copper (space group Fm-3m), (111) cleavage through a layer of substitutional Ru on Cu sites, Ru areal density 6.03 nm⁻², i.e. 1 per 3 in-plane primitive cells, uncharged cell, interlayer spacing 2.06 Å at the cut by r2SCAN meta-GGA → largest magnetic moment on any atom after complete rigid separation 1.34 Bohr magnetons